ordered Rb0.5Li0.5Br (space group Immm), neutral interstitial Li (Li_i), vs. pure elements, 40 atoms/cell
functional: WC
remark: doubtful
defect formation enthalpy ΔH_f: 1.0 eV

AsB7P4Sb2 (space group Cm), neutral vacant B site (VB) (site 3 of 7), vs. pure elements, 42 atoms/cell
functional: SevenNet-l3i5 (machine-learned potential)
defect formation enthalpy ΔH_f: 1.3 eV

Y3ZrIr8 (space group Cm), neutral Ir vacancy (site 2 of 4), 36-atom cell, from the pure elements
functional: MS-PBEl
remark: doubtful: it includes the strain energy of another functional's geometry
defect formation enthalpy ΔH_f: 2.6 eV

CuGaSi2Sr (space group I-4m2), neutral Cu-on-Si antisite (CuSi), vs. pure elements, 25 atoms/cell
functional: DFT (PBEsol)
defect formation enthalpy ΔH_f: 0.0 eV

CHf6N5 (space group P2/m), neutral vacant N site (VN) (site 1 of 3), vs. pure elements, 24 atoms/cell
functional: DFT (PBEsol)
defect formation enthalpy ΔH_f: 3.6 eV

KAl2NbO6 (space group C2/c), neutral O vacancy (site 2 of 3), 40-atom cell, from the pure elements
functional: DFT (r2SCAN)
defect formation enthalpy ΔH_f: 6.8 eV

Al3Ga4P7 (space group Imm2), neutral vacant P site (VP) (site 1 of 4), vs. pure elements, 28 atoms/cell
functional: DFT (PBEsol)
defect formation enthalpy ΔH_f: 3.7 eV

RhPd7 (space group Fm-3m), neutral B interstitial, 32-atom cell, Rh-rich
functional: DFT (PBEsol)
defect formation enthalpy ΔH_f: -1.0 eV

InPt2Sc2 (space group P4/mbm), neutral vacant Pt site (VPt), vs. pure elements, 30 atoms/cell
functional: r2SCAN+D3(BJ)+SOC
remark: doubtful: it includes the strain energy of another functional's geometry
defect formation enthalpy ΔH_f: 2.2 eV

Ag7In6 (space group R-3m), neutral vacant In site (VIn) (8-fold site), Ag-rich environment, 26 atoms per supercell
functional: r2SCAN+SOC
remark: doubtful: it includes the strain energy of another functional's geometry
defect formation enthalpy ΔH_f: 0.5 eV

Pd3Se (space group P1), neutral vacant Se site (VSe), Se-rich environment, 32 atoms per supercell
functional: DFT (PBEsol)
defect formation enthalpy ΔH_f: 1.5 eV

Pd5Au2Sb (space group C2/m), neutral O interstitial, 32-atom cell, from the pure elements
functional: DFT (PBEsol)
defect formation enthalpy ΔH_f: 0.9 eV

NiPd7 (space group Fm-3m), neutral H interstitial (H_i), Ni-rich environment, 32 atoms per supercell
functional: DFT (PBEsol)
defect formation enthalpy ΔH_f: -0.2 eV

SrCoSeO6 (space group P312), neutral O vacancy, 27-atom cell, from the pure elements
functional: DFT (PBEsol)
defect formation enthalpy ΔH_f: 1.9 eV

Cd6HgS6Se (space group R3m), neutral vacant Cd site (VCd) (site 4 of 6), vs. pure elements, 42 atoms/cell
functional: DFT (r2SCAN)
defect formation enthalpy ΔH_f: 4.6 eV

Ta2V3W (space group R-3m), neutral Ta-on-vanadium antisite (Ta_V), vs. pure elements, 24 atoms/cell
functional: mBEEF
remark: doubtful: it includes the strain energy of another functional's geometry
defect formation enthalpy ΔH_f: 0.4 eV

Al9BaFe2 (space group P6/mmm), neutral C interstitial (C_i), vs. pure elements, 24 atoms/cell
functional: DFT (r2SCAN)
remark: doubtful: it includes the strain energy of another functional's geometry
defect formation enthalpy ΔH_f: 2.3 eV

GdKO3Pd (space group C2/m), neutral vacant O site (VO) (next to 1 Pd), vs. pure elements, 36 atoms/cell
functional: DFT (r2SCAN)
remark: doubtful: it includes the strain energy of another functional's geometry
defect formation enthalpy ΔH_f: 3.6 eV

C4NO3Ti8 (space group R-3m), neutral vacant O site (VO), vs. pure elements, 32 atoms/cell
functional: r2SCAN+D3(BJ)
remark: doubtful: it includes the strain energy of another functional's geometry
defect formation enthalpy ΔH_f: 5.1 eV

Ir3Mg2Zn6 (space group C2/m), neutral vacant Ir site (VIr) (next to 1 Ir, 3 Mg and 8 Zn), vs. pure elements, 33 atoms/cell
functional: DFT (r2SCAN)
defect formation enthalpy ΔH_f: 1.2 eV

Cl2KTl (space group P4/mmm), neutral vacant Tl site (VTl), vs. pure elements, 32 atoms/cell
functional: SevenNet-l3i5 (machine-learned potential)
defect formation enthalpy ΔH_f: 1.2 eV

Al2C4Mo3Ta3 (space group P-3m1), neutral vacant Mo site (VMo) (3-fold site), vs. pure elements, 48 atoms/cell
functional: DFT (PBEsol)
defect formation enthalpy ΔH_f: 1.6 eV

CaMg6O8V (space group P4/mmm), neutral vacant Mg site (Va_Mg) (site 2 of 3), vs. pure elements, 32 atoms/cell
functional: r2SCAN-L
remark: doubtful: it includes the strain energy of another functional's geometry
defect formation enthalpy ΔH_f: 2.8 eV

NiPdPtSc (space group Pmmm), neutral Pt-on-Sc antisite (PtSc), vs. pure elements, 32 atoms/cell
functional: DFT (PBEsol)
defect formation enthalpy ΔH_f: 3.3 eV

NiRhScZn (space group F-43m), neutral Zn-on-Sc antisite (ZnSc), vs. pure elements, 32 atoms/cell
functional: hybrid DFT (HSE06)
remark: doubtful: it includes the strain energy of another functional's geometry
defect formation enthalpy ΔH_f: 0.9 eV

OSc3Zn (space group Pm-3m), neutral vacant O site (VO), vs. pure elements, 40 atoms/cell
functional: r2SCAN+rVV10
defect formation enthalpy ΔH_f: 7.6 eV

La6P3As2Bi (space group C2/m), neutral Bi interstitial, 36-atom cell, from the pure elements
functional: hybrid DFT (HSE06)
remark: doubtful: it includes the strain energy of another functional's geometry
defect formation enthalpy ΔH_f: 2.6 eV

O3SnZn (space group R32), neutral interstitial Sn (Sn_i), vs. pure elements, 40 atoms/cell
functional: DFT (PBEsol)
defect formation enthalpy ΔH_f: 5.1 eV

ordered Sn0.5Si0.125Ge0.375 (space group Pm), neutral Si-on-Ge antisite (SiGe) (next to 1 Si and 3 Sn), vs. pure elements, 32 atoms/cell
functional: DFT (LDA)
remark: doubtful: it includes the strain energy of another functional's geometry
defect formation enthalpy ΔH_f: 0.2 eV

ordered In0.5Ga0.375Al0.125Se (space group P-42m), neutral vacant Se site (VSe) (next to 2 Ga), vs. pure elements, 32 atoms/cell
functional: DFT (LDA)
remark: doubtful: it includes the strain energy of another functional's geometry
defect formation enthalpy ΔH_f: 2.1 eV

AgPt5Zn6 (space group Cmmm), neutral vacant Pt site (VPt) (site 3 of 3), vs. pure elements, 36 atoms/cell
functional: BEEF-vdW
remark: doubtful: it includes the strain energy of another functional's geometry
defect formation enthalpy ΔH_f: 1.1 eV

ordered In0.75Al0.25P0.75Sb0.25 (space group Pm), neutral Al-on-Sb antisite (AlSb), vs. pure elements, 32 atoms/cell
functional: r2SCAN+D4
defect formation enthalpy ΔH_f: 1.7 eV